Computed values

(1 0 0) RbNaSe surface (#129), film thickness 9.6 Å / DFT-PBEsol / ionisation energy 3.59 eV
(0 1 0) Sc6As2S surface (#12), film thickness 7.4 Å / BEEF-vdW (remark: doubtful: it includes the strain energy of another functional's geometry) / γ_surf 1.34 J/m2
NbMo3N4 (#156) / DFT-PBEsol / formation enthalpy -0.76 eV/atom
ordered Mg0.4Cd0.6S0.2Te0.8 (#44) / SevenNet-0 (machine-learned potential) / volume per atom 33.1 A^3/atom
PtSSe (#156), neutral Pt on the Se site (PtSe) (site 2 of 3), relative to the pure elements, supercell of 36 atoms / r²SCAN+rVV10 / formation energy 1.16 eV
ScMn2Al4 (I4/mmm) / rVV10 / magnetization M 0.45 μB/atom
NbCu2Zn3 (P4/mmm), (110) surface, 8.0 Å film / DFT-PBEsol / work function φ 4.43 eV
Ba6GaBiSb (#174) / MS-PBEl (remark: doubtful: it includes the strain energy of another functional's geometry) / formation enthalpy -0.65 eV/atom
(0 0 1) Hf2CoNi6 surface (#12), film thickness 11.9 Å / DFT-r2SCAN / work function φ 4.87 eV
Ti4CuAl5 (#156), neutral Al vacancy (VAl) (site 4 of 5), supercell size: 40 atoms / DFT-r2SCAN / near-Fermi-level density of states (DOS, window half-width ≈ 0.4 eV) 0.741 states/eV per atom
(0 0 1) Ba5As2 surface (#15), film thickness 4.3 Å / DFT-HSE06 (remark: doubtful: it includes the strain energy of another functional's geometry) / γ_surf 0.32 J/m2
Zn2Si33C35 (#146), widely separated impurity pair / DFT-HSE06 (remark: doubtful: the moment doesn't fit the electron count, so bands are partly filled on this k-mesh) / theoretical largest gap near E_F 1.984 eV / theoretical energy gap between occupied and unoccupied states 0.000 eV / net spin magnetization integrated over the cell 1.5 μB / largest local magnetic moment (spin contribution) 0.233 μB
La2Sn2O7 (Fd-3m), Ba substituting for La, 1 in 8 / r²SCAN+D3(BJ)-ATM (remark: doubtful: the moment doesn't fit the electron count, so bands are partly filled on this k-mesh) / theoretical largest gap near E_F 3.491 eV / theoretical energy gap between occupied and unoccupied states 0.000 eV [experiment: undoped La2Sn2O7 (pyrochlore, Fd-3m): band gap 4.3 eV]
Mg2Al2Se3Te2 (#164), 2D form, 2 ML / rVV10 / ionisation energy 5.20 eV
Zr2TaSe6 (#2), substitutional As impurity at the Se site (AsSe) (next to 2 Ta and 1 Zr), 1 out of 24 / DFT-r2SCAN / near-Fermi-level density of states (DOS, window half-width ≈ 0.4 eV) 0.297 states/eV per atom
Ti3MoN2 (C2/m) / DFT-PBEsol (remark: without LO-TO splitting) / highest phonon wavenumber at q = 0 (without LO–TO splitting) 665 cm-1
(10-11) Ca4Pt3 surface (#166), film thickness 12.4 Å / OFR2 / near-Fermi-level density of states (DOS, window half-width ≈ 0.2 eV) 0.436 states/eV per atom
SnPtO4 (#12), 2D form, 2 ML / r²SCAN+rVV10 / electron affinity χ 5.16 eV
Zr3MnAl3Si2 (#189), neutral Zr on the Si site (ZrSi), supercell size: 27 atoms / DFT-r2SCAN / average displacement of first-nearest-neighbor atoms away from the defect site 0.070 angstrom / largest displacement of a host atom 0.202 angstrom
(0 0 1) Y2PbTe4 surface (#12), film thickness 6.8 Å / DFT-HSE06 / electron affinity χ 5.17 eV
(0 1 0) Sc4CP2 surface (#55), film thickness 10.3 Å / MACE-MPA-0 (machine-learned potential) / γ_surf 1.55 J/m2
La5Sb3Br (#193), neutral La vacancy (VLa) (8-fold site), supercell size: 36 atoms / DFT-PBEsol / near-Fermi-level density of states (DOS, window half-width ≈ 0.4 eV) 0.755 states/eV per atom
PtCoNi6 (#25) / revTPSS / magnetization M 0.78 μB/atom
RbAg2AuSe2 (#12) / MS2 (remark: doubtful: it includes the strain energy of another functional's geometry) / formation enthalpy -0.38 eV/atom
ordered Sn0.25Ge0.75 (#8), substitutional In impurity at the Ge site (InGe) (site 10 of 12), 1 out of 36 / PET-OMat-S (machine-learned potential) / substitutional energy 0.30 eV
two-layer pseudowollastonite (monocalcium silicate) / r²SCAN+rVV10 / formation enthalpy -3.30 eV/atom [experiment: formation enthalpy -388.9 kcal/mol (pseudowollastonite, 298 K)]
Ag3TiF7 (#160), substitutional Bi impurity at the Ti site (BiTi), 1 out of 4 / DSH / theoretical largest gap near E_F 3.805 eV / theoretical energy gap between occupied and unoccupied states 1.435 eV / net spin magnetization integrated over the cell 1 μB / largest local magnetic moment (spin contribution) 0.177 μB
VTeI (#11), 2D form, 2 ML / HSEsol / theoretical bandgap energy 1.04 eV
V4N3 (#139), substitutional Fe impurity at the vanadium site (Fe_V) (5-fold site), 1 out of 20 / DFT-PBEsol / substitutional energy 2.30 eV
(10-10) ScAg2InO4 surface (#164), film thickness 14.0 Å / DFT-HSE06 / electron affinity χ 4.11 eV
HfNb2IrO8 (#65) / HSEsol / theoretical bandgap energy 0.00 eV
Ru2Co2NiAl5 (#38) / DFT-r2SCAN / near-Fermi-level density of states (DOS, window half-width ≈ 0.2 eV) 0.259 states/eV per atom / spin polarisation of the electronic states near the Fermi level 9.49 % / largest local magnetic moment (spin contribution) 0.434 μB